First-principles data

Q: What does r2SCAN molecular dynamics give for the recoil ejection of Si from the surface of bare NiSi(010), in the setting Pnma, whose b is the shortest axis (kick along the outward normal to the Si atom, which has 4 Si-Ni and 1 Si-Si bonds to the surface and lies 0.01 Å below the highest atom, 1.13 nm² cell at 0 K, one trajectory after a recoil of 7.208 eV)?
A: The force pulling the Si atom back toward the surface at 7.75 fs is 1.58 eV/Å, the force pulling the Si atom back toward the surface at 15.96 fs is 2.32 eV/Å, the force pulling the Si atom back toward the surface at 23.47 fs is 2.64 eV/Å, the force pulling the Si atom back toward the surface at 33.77 fs is 2.42 eV/Å, the force pulling the Si atom back toward the surface at 45.98 fs is 1.78 eV/Å and the force pulling the Si atom back toward the surface at 60.39 fs is 1.26 eV/Å.